Computed values

When the etch step (*O)2SiF2 + HF(g) + NH3(g) → (*O)SiF3 + *OH + NH3(g) (HF breaking the Si-O back bond, with NH3 as the proton's relay; once the site has reacted with 1 HF) on amorphous SiO2 slab with an areal density of 4.1 OH per nm² (1.45 nm² cell, Si site starting with 1.57 and 1.57 Å bonds to F and 1.61 and 1.61 Å bonds to O) is calculated with r2SCAN+rVV10 (remark: not checked against measurements; a better way to the gas may need less; one patch of a glass that a learned potential made; one site of one small amorphous model; the surface is metastable, as it has a lower form), the desorption energy (E_des) of the gas-phase product is 0.77 eV.